Simulation summary

When an F atom (bonded to N; one of 3 alike) of intact adsorbed NF3 on O-precovered Ru(0001) (0.25 ML, hcp sites, 2×2) (0.99 nm⁻² coverage) is calculated with PBEsol ΔSCF on r2SCAN+rVV10 geometries (remark: not checked against measurements; at best metastable, as a reacted form is lower), the F 1s binding energy shift relative to F bonded to N in gas-phase NF3 (work function of the adsorbate-free surface added) is -3.33 eV.
When HfOsP (P-62m) (crystal structure from r2SCAN) is calculated with r2SCAN with spin–orbit coupling + Boltzmann transport with a constant relaxation time (remark: the same calculation in r2SCAN missed its lab check on Hall coefficients for a constant mean free path; a component's sign depends on the scattering that is assumed; so anisotropic that a polycrystal's value can lie far from the mean), the initial slope dρ_H/dB of the ordinary Hall resistivity for B ∥ a at 295 K (negative if electron-like) is -1.66 ×10⁻¹⁰ m³/C, the initial slope dρ_H/dB of the ordinary Hall resistivity at 295 K for B ∥ c (negative if electron-like) is 15.2 ×10⁻¹⁰ m³/C and the direction-averaged ordinary low-field Hall coefficient R_H at 295 K (negative for electrons) is 3.96 ×10⁻¹⁰ m³/C.
We ran LAK on r2SCAN geometries on an H atom (neighbours Ga at 1.68 Å (which has 4 O), Ga at 2.00 Å (4 O); nearest O at 2.48 and 2.52 Å) at an O vacancy holding one H (charge 0; as H on metal; the missing O was bonded to 3 Ga; nearest metals Ga at 1.8 Å, Ga at 2.0 Å, Ga at 2.6 Å, Ga at 2.7 Å and Ga at 3.0 Å) in a-Ga2O3 (remark: a learned potential made the glass; it may ionize in a larger cell; this form is never the stable one in HSE06) and found that its N_s↑ − N_s↓ in the atom's PAW sphere is 0.003 electrons.
We ran PBEsol ΔSCF on r2SCAN geometries on Au_i in monoclinic HfO2 (P2_1/c) (charge +3, atom: O with 1 Au at 1.99 Å and 3 Hf at 2.17 to 2.28 Å, 2.0 Å from the defect) (remark: such values missed their lab check) and found that its oxygen 1s core-electron binding energy minus its value at the same site in the defect-free lattice is 1.79 eV and its O 1s XPS chemical shift vs. the mean of all oxygen sites in the defect-free crystal is 1.55 eV.
When the reaction Cl* + H* → HCl(g) (recombinative desorption; both atoms leave one Ge atom) with both atoms from the first of two neighbouring top atoms that aren't dimerised (GeH-Cl and GeH-H) on otherwise H-covered Si(001)-2×1, with its top three layers of Ge (surface cell area 2.36 nm²) is calculated with ωB97M-V//r2SCAN+rVV10 with a CCSD(T) cluster correction (remark: r2SCAN+rVV10 missed its lab check on barriers), the forward activation energy is 2.10 eV and the reverse reaction barrier relative to the adsorbed product state is 0.73 eV.
When a surface Si atom (bonded to 3 Co and 3 Si, and to F of the adsorbate; level with the adsorbate-free surface's top heavy atom; one of 3 alike) beside reacted WF6 (split into F5W (on Co and Si) and F (on Si)) on bare CoSi2(111), ending in a Si-Co-Si trilayer (coverage 0.91 per nm²) is calculated with r2SCAN+rVV10 (remark: other products may be lower), the shortest Si–Co bond is 2.24 Å, the longest Si-Co bond distance is 2.29 Å, the length of the shortest silicon–silicon bond is 2.53 Å, the d_max(Si–Si) is 2.60 Å and the length of the Si-F bond to the adsorbed species is 1.68 Å.
When the band of the skeletal bend at CH bonded to two C (mixed with the C-C stretch of CH bonded to two C; skeletal bend at C bonded to two C and Si; the higher in wavenumber of 2 such; one mode per cell) at the reacting site after the step O-H* + SiPh(OMe)3 → O-SiPh(OMe)2* + MeOH on OH-terminated α-cristobalite SiO2(101) with 4.9 single Si-OH groups per nm² (1.6 nm² supercell) is calculated with r2SCAN+rVV10 (remark: such values missed their lab check in r2SCAN+rVV10; the product may have lower forms), the wave number (harmonic) is 1016 1/cm and the harmonic freq. (deuterated, H → D) is 974 1/cm.
We ran HSE on hydrogen interstitial close to the amorphous Al2O3/amorphous SiO2 interface (on the a-SiO2 side, 0.3 Å from interface 2, bonds: 1 O at charge +1, 1 Al at charge -1) (remark: one site in one model; the H stays a proton, with its electrons on the stack's own atoms; this method missed its lab check) and found that its spacing of the (q/q−1) and (q+1/q) charge transition levels, U_eff = ε(q/q−1) − ε(q+1/q), at q = 0 is -2.64 eV.
When a wurtzite GaN(0001) film sandwiched between two Ir(111) electrodes under short-circuit boundary conditions (thickness = 8 cation planes, misfit strain applied to the fcc Ir electrodes, abrupt interfaces and a single domain assumed) is calculated with r2SCAN+rVV10 (remark: not checked against measurements), the fraction of the bulk out-of-plane polarization retained at the center of the film is 101 %.
When the gas-phase reaction Sn(OMe)4 → SnH(OMe)3 + HCHO is calculated with transition-state theory on r2SCAN-D4//PBE0-D3(BJ) (remark: not checked against measurements), the log10 of the high-pressure-limit rate constant in s⁻¹ at 200 °C is -8.3, the log10 of the high-pressure-limit rate constant in s⁻¹ at 300 °C is -4.5 and the log10 of the high-pressure-limit rate constant in s⁻¹ at 400 °C is -1.9.
When an In atom (neighbours O at 2.05, 2.11, 2.15 and 2.17 Å; nearest metal Ga at 3.38 Å; 2.2 Å from the defect) at an O vacancy (charge +1; the missing O was bonded to 2 In and 1 Ga; nearest metals Ga at 1.8 Å, In at 2.2 Å, In at 2.2 Å, Ga at 3.3 Å and Ga at 3.5 Å) in amorphous oxide with a metal composition of In:Ga:Zn = 1:1:2 is calculated with HSE06 on r2SCAN geometries (remark: a learned potential made the glass; it may ionize in a larger cell; this form is never the stable one in HSE06), the N_s↑ − N_s↓ in the atom's PAW sphere is 0.017 electrons, the p-orbital spin population in the atom's PAW sphere is 0.002 electrons and the d-projected spin population within the atomic PAW sphere is 0.002 electrons.
When 12.5% Ce-substituted polar orthorhombic HfO2 (space group Pca21), clustered dopant configuration (zero stress, Hf28Ce4O64 supercell, homogeneous switching with the polar and spacer layers exchanging roles) is calculated with HSE06 on r2SCAN+rVV10 geometries (remark: another path to the same state is lower), the calculated bandgap energy (at the transition state) is 4.08 eV.
When the reaction PH3(g) → PH2* + H* (dissociative adsorption) at the two atoms of one dimer (bare Si and bare Si) on clean Si(001)-2×1 with a single Sb atom at the nearest non-bonded equivalent surface site (surface cell area 2.36 nm²) is calculated with transition-state theory on r2SCAN+rVV10 (remark: this method missed its lab check on barriers; the adsorbed state is at another site), the log10 k_ads→TS (k in s⁻¹) at 400 °C is 7.5, the log10 k_ads→TS (k in s⁻¹) at 600 °C is 8.6, the log10 k_ads→TS (k in s⁻¹) at 800 °C is 9.4 and the log10 k_ads→TS (k in s⁻¹) at 1000 °C is 9.9.
We ran ωB97M-V//PBE0-D3(BJ) on the gas-phase reaction AlH2(NH2) → AlH + NH3 (remark: not checked against measurements) and found that its ΔH_298K for the reaction is 209.9 kJ/mol, its Gibbs free energy of reaction at 298 K and 1 bar is 172 kJ/mol, its Gibbs free energy of reaction at 500 K and 1 bar is 146 kJ/mol and its Gibbs free energy of reaction at 700 K and 1 bar is 121 kJ/mol.
We ran GGA-PBEsol on diffusion of the Al self-interstitial along the metastable form of the coincidence interface of IrAl(110) with O-terminated α-quartz SiO2(0001) (matched at 10:6 surface cells, rotated by 0°, SiO2 strained by 1.4% and -0.6%) (remark: the same calculation in r2SCAN missed its lab check; an idealized interface; the clean interface may be only metastable) and found that its energy of the defect at the boundary minus that of the same defect in bulk IrAl is -10.50 eV.
We ran rev-vdW-DF2//r2SCAN+rVV10 on the reaction O-H* + RuCpEt(CO)2 → O-Ru(C5H5)(CO)2* + C2H6 (RuCpEt(CO)2 = dicarbonyl(cyclopentadienyl)(ethyl)ruthenium) on TiN(111), with a full layer of O in the places of the next N, and H on one O in three (0.93 nm² cell) (remark: not checked against measurements) and found that its overall energy change of reaction from isolated reactants to isolated products is -0.80 eV.
We ran r2SCAN+rVV10 on single Bi atom on free-standing ML 1T-ZrS2 with a top-bottom S vacancy pair at the shortest possible separation (in its adsorbed configuration) (remark: this method missed its lab check) and found that its vertical distance from the sheet midplane is 2.04 Å.
When Sb on In's site at the intrinsic stacking fault on (111) in InSb (F-43m) (charge 0) is calculated with r2SCAN (VASP) (remark: not checked against measurements; the reference site may not be converged; no larger than its uncertainty), the change in the fault energy per 1% of sites (of the In sites, estimated for a dilute random solution) is -0.8 mJ/m².
We ran ωB97M-V//PBE0-D3(BJ) on the gas-phase reaction Rh(acac)3 + H2O → Rh(OH)(acac)2 + Hacac (acac: acetylacetonato) (remark: not checked against measurements; the saddle lies below the separated products; a lower saddle may have been missed; the barrier from the reactants' complex may be much higher) and found that its ΔH^‡ at 298 K for one step, referenced to isolated reactants is 100.7 kJ/mol, its single-step Gibbs energy of the transition state relative to separated reactants at 298 K and 1 bar is 141 kJ/mol, its single-step Gibbs energy of the transition state relative to separated reactants at 500 K and 1 bar is 169 kJ/mol and its single-step Gibbs energy of the transition state relative to separated reactants at 700 K and 1 bar is 197 kJ/mol.
We ran r2SCAN+rVV10 on the reaction [S]* + Hf(NMe2)4 → NMe2* + [S]Hf(NMe2)3 (Hf(NMe2)4 = tetrakis(dimethylamido)hafnium) at a full inhibitor layer of butanethiol (bound by BuSH → C4H9* + S* + ½ H2; 2.7 per nm²), less one molecule per cell, on bare W(110) (1.48 nm² cell) (remark: not checked against measurements) and found that its overall energy change of reaction from isolated reactants to isolated products is 3.45 eV.
We ran RPBE+D4 on C at the Cu(111)/h-BN interface (coherent, 2 BN layers) (solute coverage 1 atom per 0.66 nm², 1:1 coincidence cell, 0° rotation, BN strained 0.7% and 0.7%) (remark: not checked against measurements; an idealized interface, with no sites tried inside the BN) and found that its minimum segregation energy over all sites, relative to an interstitial site in bulk Cu (negative if bound) is -0.32 eV.
We ran rev-vdW-DF2 on the reaction 31 Ni(Me-amd)2(g) + 12 SiH4(g) → Ni31Si12(s) + 62 CH3NC(CH3)NCH2(g) + 55 H2(g) (Me-amd: N,N'-dimethylacetamidinate) (remark: this method missed its lab check, putting depositions too far uphill) and found that its electronic reaction energy ΔE_r is 33.90 eV, its free energy of reaction, ΔG_r, at 200 °C and a partial pressure of 1 bar for each gas is -25.89 eV, its free energy of reaction, ΔG_r, at 300 °C and a partial pressure of 1 bar for each gas is -36.16 eV and its free energy of reaction, ΔG_r, at 400 °C and a partial pressure of 1 bar for each gas is -46.55 eV.
When Y,F-codoped polar orthorhombic ZrO2 (Pca2₁) with Y on 3.12% of cation sites and F on 1.56% of anion sites (zero pressure, one Zr31YO63F SQS) is calculated with HSE, the mean static relative permittivity at constant strain is 24.5, the static relative permittivity ε_r along the long axis a at constant strain is 20.8, the low-frequency dielectric constant along [010], clamped cell is 26.4 and the static relative permittivity ε_r along the polar c-axis at constant strain is 26.4.
We ran harmonic transition-state theory on r2SCAN+rVV10//rev-vdW-DF2 on the reaction Si2Cl6* → 2 SiCl3* on Si-terminated C49-TiSi2(021) (axes a < c < b) (remark: the same calculation in rev-vdW-DF2 missed its lab check on barriers; only an estimate, as no saddle converged; further bonds break past the saddle) and found that its base-10 logarithm of the forward reaction rate constant in s⁻¹ at 200 °C is 3.2, its base-10 logarithm of the forward reaction rate constant in s⁻¹ at 300 °C is 4.7, its base-10 logarithm of the forward reaction rate constant in s⁻¹ at 400 °C is 5.8, its log10(k_rev/s⁻¹) at 300 °C, per site at unit coverages is -7.5 and its base-10 logarithm of the reactive sticking coefficient at 300 °C is -8.5.
We ran HSE on Ti-doped tetragonal Hf0.5Zr0.5O2 (P42/nmc) with 18.8% of the cation sites substituted (zero pressure, one Hf13Zr13Ti6O64 SQS) (remark: not checked against measurements; the tetragonal cell is distorted, and is tetragonal only on average) and found that its calculated bandgap energy (counting any defect levels) is 4.91 eV.
We ran CCSD(T)//ωB97X-D3(BJ) on the gas-phase dissociation InMe2(NSi2H6) → InMe(NSi2H6) + CH3 (remark: not checked against measurements) and found that its BDE at 0 K is 2.70 eV.
We ran optB88-vdW//rev-vdW-DF2 on the loss of one H atom from adsorbed CH3CCHC to the Co(0001) surface, leaving CH2CCHC* and H* (remark: the same calculation in rev-vdW-DF2 missed its lab check) and found that its intrinsic activation energy of the surface step, from the adsorbed reactant is 0.52 eV.
When a Ga atom (neighbours O at 1.82, 1.84, 1.84 and 1.86 Å; nearest metal Zn at 3.19 Å; 4.67 Å from the defect) at an O vacancy (charge +1; the missing O was bonded to 2 Ga and 1 Zn; nearest metals Ga at 1.9 Å, Zn at 2.0 Å, Ga at 2.2 Å, Ga at 3.2 Å and Ga at 3.5 Å) in amorphous Ga-Zn mixed oxide with a molar Ga-to-Zn ratio of 2:1 is calculated with r²SCAN (remark: a learned potential made the glass; this form is never the stable one in HSE06), the N_s↑ − N_s↓ in the atom's PAW sphere is 0.002 electrons, the p-orbital spin population in the atom's PAW sphere is 0.002 electrons and the d-projected spin population within the atomic PAW sphere is 0.001 electrons.
When the aqueous half-reaction [Cu(CH2N5)(H2O)5]⁺ + e⁻ ⇌ [Cu(CH2N5)(H2O)] + 4 H2O (ligand, in any protonation state: 5-aminotetrazolate) is calculated with PBE0-D3(BJ)/SMD//B3LYP-D4 with no outer waters and a literature proton hydration energy (remark: the same calculation in ωB97M-V/SMD missed its lab check; the method's mean absolute error on like measurements is 0.38 V), the E°_red (vs. SHE) is 0.66 V.
When the gas-phase dissociation Zr(OMe)4 → Zr(OMe)3 + OCH3 is calculated with r2SCAN-D4//ωB97X-D3(BJ) (remark: not checked against measurements), the BDE at 0 K is 4.60 eV.
When an I atom (bonded to Si) of intact adsorbed SiH2I2 on O(2×1)/Mo(110) with threefold-hollow adsorption at θ_O = 0.5 (0.89 nm⁻² coverage) is calculated with r2SCAN+rVV10 (remark: at best metastable, as a reacted form is lower), the I-Si bond distance is 2.44 Å and the Δz above the uppermost heavy atom of the adsorbate-free surface is 2.2 Å.
When the surface reaction AlCl* + H* = Al* + HCl* on the Al/Rh-terminated (110) facet of RhAl is calculated with optB88-vdW//rev-vdW-DF2 (remark: the same calculation in rev-vdW-DF2 missed its lab check; no saddle, and the path may rise further; the top lies below the separated reactants or products), the proposed-path barrier height with the reactants adsorbed far apart as the zero of energy is 2.17 eV.